DFT results

When LaAlO3 (perovskite) is measured, the band gap is 5.6 eV (d-state bandgap). We ran HISS on LaAlO3 in #74 and found that its calculated band-gap energy is 5.94 eV.
When Na2Li2CaP2 in #166 (uniaxial strain ∥ [1-100]: -0.8%) is calculated with GGA-PBEsol, the lowest optical-branch frequency at the BZ center (negative for an imaginary mode) is 133.6 cm-1.